Computed values

| Formula | Space group | Method | Result |
|---|---|---|---|
| Mg2HfPt9 | No. 123 | r2SCAN meta-GGA | Hf 5d projected DOS at the Fermi level (states/eV per Hf atom) 0.26; Pt 5d projected DOS at the Fermi level (states/eV per Pt atom) 0.79 |
| Sr2Mg2Au | No. 15 | r2SCAN meta-GGA | absolute value of eQV_zz/h at the magnesium nucleus 4.68 MHz; highest Mg NQR frequency 1.35 MHz |
| La4Pt7 | No. 21 | r2SCAN meta-GGA | La 5d projected DOS at the Fermi level (states/eV per La atom) 0.61; La 4f projected DOS at the Fermi level (states/eV per La atom) 0.063; Pt 5d projected DOS at the Fermi level (states/eV per Pt atom) 0.20 |
| SnP3O9 | P-6c2 | r2SCAN meta-GGA | mn* parallel to the (001) plane 30 m_0; electron effective mass along the c axis 0.51 m_0 |
| K2HfH6 | No. 189 | r²SCAN shifted to the HSE06 gap | n(0) 1.88; high-frequency dielectric constant 3.52; n(589 nm) 1.93; birefringence Δn at long wavelengths 0.081; birefringence Δn at 589 nm 0.092; Abbe number 24 |
| CaMgS2 | No. 123 | r²SCAN + SOC | valence-band ΔSO 0.090 eV; valence-band spin splitting Δv 0.00 meV; spin-splitting coefficient αVB 0.00 eV Å; CB spin splitting 0.00 meV; spin-splitting coefficient αCB 0.00 eV Å |
| Sc2Nb3Si3 | No. 38 | r2SCAN meta-GGA | product of resistivity and electron mean free path along the least favourable axis 56.1 ×10⁻¹⁶ Ω m² |
| La5Co2Au | No. 140 | r2SCAN meta-GGA | atomic volume 27 Å³ per atom |
| MgHfPt4Zn2 | P4/mmm | r2SCAN meta-GGA | product of resistivity and electron mean free path along the least favourable axis 41.6 ×10⁻¹⁶ Ω m² |
| Ba2InTiTe5 | No. 36 | r²SCAN+rVV10 | effective mass of holes in the a direction 1.3 m_0; c-axis hole mass mh,c 47 m_0 |
| Rb3Tl3MnCl8 | R-3m | r²SCAN+U+rVV10 | Mn–Cl nearest-neighbor distance 2.59 Å; Tl–Cl nearest-neighbor distance 3.16 Å; Rb–Cl nearest-neighbor distance 3.19 Å |
| Ba2IrPt3Sn4 | No. 115 | r2SCAN meta-GGA | Vzz(Ba) 1.91 ×10²¹ V/m²; Ba quadrupolar asymmetry parameter ηQ 0.21; absolute value of eQV_zz/h at the barium nucleus 10.9 MHz; highest Ba NQR frequency 5.48 MHz |